ZrV2S5Te [#156]
functional: r2SCAN+D3(BJ)
mass density: 4.348 g/cc
mean nearest-neighbor separation: 2.476 angstrom
a: 3.393 angstrom
unit cell dimension c: 18.42 angstrom
avg. NN distance at the Zr site (6 neighbors): 2.535 angstrom

Cu2PdZn4 [I4/mmm], on the lattice of Ir2PdZn4
functional: HSE06 hybrid DFT
near-Fermi-level density of states (DOS, window half-width ≈ 0.2 eV): 0.272 states/eV per atom